Calculated properties

Zn$_4$MgS$_5$ [R3m], uniaxial strain ε = -3.6% along [11-20] / DFT-PBEsol / volume 20 Å³ per atom